DFT results

[PBEsol] Cs5NaSe3 in P-62m, on the lattice of Rb5NaSe3 (remark: doubtful): average electronic part of the relative permittivity = 4.345, mean long-wavelength refractive index = 2.085